Simulation summary

r²SCAN gives Na$_2$NiO$_2$ in Immm (+1% uniaxial strain along [100]) an elastic strain energy of 0.928 meV per atom and an axial stress under uniaxial loading (tensile positive) of 2.439 GPa.

PET-OMat-S (machine-learned potential) predicts that Ba2LiOsO6 in Fm-3m (+0.75% biaxial strain in the (111) plane) has an elastic strain energy of 0.779 meV per atom and a ⟨σ$_∥$⟩ (tension positive) of 1.227 GPa.

MACE-MPA-0 (machine-learned potential) predicts that Al$_2$GaInO$_6$ in Cm (+1% biaxial strain in the (001) plane) has an elastic strain energy of 1.601 meV per atom and a ⟨σ$_∥$⟩ (tension positive) of 2.310 GPa.

GGA-PBEsol predicts that Li$_2$Nb$_2$O$_7$Sr in I4/mmm (+2% biaxial strain in the (001) plane, other dimensions held) has an elastic strain energy of 11.57 meV per atom and a ⟨σ$_∥$⟩ (tension positive) of 7.722 GPa.

LDA predicts that GeBi2Sb2Te7 in P-3m1 (-1.2% biaxial strain in the (0001) plane) has an elastic strain energy of 2.229 meV per atom and a ⟨σ$_∥$⟩ (tension positive) of -0.959 GPa.

r²SCAN predicts that ferruccite (NaBF4) in Cmcm (+3.6% shear strain between [010] and [001]) has an elastic strain energy of 0.808 meV per atom and a shear stress τ of 0.616 GPa.

r²SCAN gives CdCu$_2$O$_4$Sn in C2/m (+1.5% biaxial strain in the (001) plane) an elastic strain energy of 4.240 meV per atom and a ⟨σ$_∥$⟩ (tension positive) of 3.387 GPa.

MACE-MPA-0 (machine-learned potential) predicts that Pb$_2$ZrTiO$_6$ (PZT 50/50) in Pmm2 (+1% biaxial strain in the (001) plane, other dimensions held) (remark: doubtful: it relaxed to a cell whose proportions differ from the given one's by over 8%) has an elastic strain energy of 2.280 meV per atom and a ⟨σ$_∥$⟩ (tension positive) of 2.430 GPa.

SevenNet-0+D3(BJ) (machine-learned potential) predicts that In4Se3S in P3m1 (-1% biaxial strain in the (0001) plane) has an elastic strain energy of 1.672 meV per atom and a ⟨σ$_∥$⟩ (tension positive) of -0.952 GPa.

SevenNet-l3i5+D3(BJ) (machine-learned potential) predicts that ZnAl2SnO6 in P-3m1 (-2% biaxial strain in the (0001) plane) has an elastic strain energy of 8.953 meV per atom and a ⟨σ$_∥$⟩ (tension positive) of -6.587 GPa.

PET-OMAD-S (machine-learned potential) gives K6Si2O7 in P21/c (+1.6% uniaxial strain along [010]) an elastic strain energy of 0.756 meV per atom and an axial stress under uniaxial loading (tensile positive) of 0.867 GPa.

rigid-ion Morse (force field) predicts that Ca2TiSiO6 in P4/mmm (-0.5% uniaxial strain along [110]) has an elastic strain energy of 0.238 meV per atom and an axial stress under uniaxial loading (tensile positive) of -1.467 GPa.

GGA-PBEsol gives ordered Zr$_{0.5}$Ti$_{0.5}$O$_2$ in I$\bar{4}$m2 (+2.4% uniaxial strain along [110], other dimensions held) an elastic strain energy of 5.841 meV per atom and an axial stress under uniaxial loading (tensile positive) of 6.314 GPa.

PET-OMat-S (machine-learned potential) gives Hf$_3$N$_6$Ti$_2$Zr in P$\bar{1}$ (-1.6% biaxial strain in the (001) plane) an elastic strain energy of 7.805 meV per atom and a ⟨σ$_∥$⟩ (tension positive) of -7.153 GPa.

GGA-PBEsol predicts that N$_6$NbTa$_5$ in Cm (+3% uniaxial strain along [100], other dimensions held) has an elastic strain energy of 16.52 meV per atom and an axial stress under uniaxial loading (tensile positive) of 15.20 GPa.

PET-OMat-S (machine-learned potential) gives a freestanding sheet of Pt$_3$Te$_2$ (+2% biaxial strain in its plane) an elastic strain energy of 12.07 meV per atom and an avg. in-plane σ$_{2D}$ (tension > 0) of 3.645 N/m.

PET-OMAD-S (machine-learned potential) gives Ge$_2$Si$_4$W$_3$ in I4/mmm (+2.25% biaxial strain in the (001) plane) an elastic strain energy of 18.82 meV per atom and a ⟨σ$_∥$⟩ (tension positive) of 9.314 GPa.

PET-OMAD-S (machine-learned potential) gives Na$_2$SeSiZn$_2$ in P4mm (+3% biaxial strain in the (001) plane, other dimensions held) an elastic strain energy of 10.05 meV per atom and a ⟨σ$_∥$⟩ (tension positive) of 2.498 GPa.

GGA-PBEsol predicts that C$_5$NbTa$_2$W$_2$ in R$\bar{3}$m (-3% biaxial strain in the (0001) plane) has an elastic strain energy of 41.65 meV per atom and a ⟨σ$_∥$⟩ (tension positive) of -21.15 GPa.

MACE-MPA-0 (machine-learned potential) gives ordered Mo$_5$Ge$_{1.5}$Si$_{1.5}$ in Fmm2 (-2.4% uniaxial strain along [100], other dimensions held) an elastic strain energy of 9.672 meV per atom and an axial stress under uniaxial loading (tensile positive) of -9.318 GPa.

PET-OMat-S (machine-learned potential) gives CdLi$_2$P$_2$Zn in R3m (-3% uniaxial strain along [1-100]) an elastic strain energy of 5.348 meV per atom and an axial stress under uniaxial loading (tensile positive) of -3.325 GPa.

rev-vdW-DF2 gives Ca3SnI8 in P3m1 (+0.5% biaxial strain in the (0001) plane) an elastic strain energy of 0.171 meV per atom and a ⟨σ$_∥$⟩ (tension positive) of 0.163 GPa.

PET-OMat-S (machine-learned potential) gives ordered Hf$_{0.6}$Ti$_{0.4}$N in R$\bar{3}$m (-1% uniaxial strain along [0001]) an elastic strain energy of 1.127 meV per atom and an axial stress under uniaxial loading (tensile positive) of -3.339 GPa.

GGA-PBEsol gives CsRbClI in P4mm (-2.4% biaxial strain in the (001) plane) an elastic strain energy of 5.593 meV per atom and a ⟨σ$_∥$⟩ (tension positive) of -0.790 GPa.